Calculated properties

crystal; space group; system; method; remark; result
ReSSe; P6̄m2; -; PBE+D3(BJ); -; "elastic constant C33 72.57 GPa; elastic constant C44 26.08 GPa"
AuBiTe2; P3m1; -; DFT-LDA; -; "average DOS within approximately ±0.2 eV of the Fermi level 0.296 states/eV per atom; Fermi-surface average of vF 4.609 10⁵ m/s"
MoGeSi; Cmcm; (010) plane strained biaxially by -2%; GGA-PBE; -; "longest Mo–X distance (X = first-shell neighbor) 2.782 Å; out-of-plane strain ε⊥ for the (010) orientation 0.963 %"
MgZnSe₂; P6₃mc; (0001) plane strained biaxially by +2.4%; PBE0@PBE; -; calculated smallest direct gap 3.235 eV
TiTa; Cmmm; -; GGA-PBE; -; wavenumber of the lowest-lying optical phonon at the Brillouin zone centre (negative if imaginary) -31.72 cm⁻¹
WSnS3Se; P3m1; -1% biaxial strain in the (0001) plane; vdW-DF-cx; -; average DOS within approximately ±0.2 eV of the Fermi level 0.287 states/eV per atom
In₂GaSb₃; Imm2; -; GGA-PBEsol; -; bulk modulus B 45 GPa
In₅AlSb₆; P4̄m2; under 6 GPa pressure; r2SCAN meta-GGA; -; calculated smallest direct gap 0.969 eV
yttrium scandate (YScO₃); P3m1; -; MACE-MPA-0 (machine-learned potential); -; V/N 12.7 A^3/atom
Zn4SSe2Te; P3m1; +2.4% biaxial strain in the (0001) plane; Stillinger-Weber (force field); -; V/N 24.3 A^3/atom
Ba₂Fe₂OS₂F₂; I4/mmm; -2.4% strain applied along the [001] axis; GGA-PBEsol; -; "max. atomic spin moment ms 3.292 μB; ΔE vs. the undeformed cell 2.762 meV/atom; σ_uniaxial (tensile > 0) -1.996 GPa"
SbInSeTe₂; R3m; keeping the SbGaSeTe₂ lattice; PBE+D3(BJ); -; "mean NN distance 2.892 Å; ⟨dNN⟩ (In site, 6-fold coordination) 2.864 Å"
CeFeCoGe₂; I4̄m2; (001) plane strained biaxially by +2%; revPBE; doubtful; average DOS within approximately ±0.2 eV of the Fermi level 1.135 states/eV per atom
Cd₄SSe₃; Pmm2; under 2 GPa pressure; rev-vdW-DF2; doubtful; average DOS within approximately ±0.2 eV of the Fermi level 0.158 states/eV per atom
HfWO₅; Pmn2₁; -1% strain applied along the [001] axis; GGA-PBE; -; "ΔE vs. the undeformed cell 0.939 meV/atom; σ_uniaxial (tensile > 0) -1.914 GPa"
Cu2In3; C2/m; at 5 GPa; r2SCAN meta-GGA; -; "cell parameter a 5.505 Å; b 3.145 Å; lattice constant c 10.66 Å; crystal density 8.611 g/cm3; mean NN distance 2.688 Å; shortest center-to-vertex distance in the In coordination polyhedron 2.685 Å"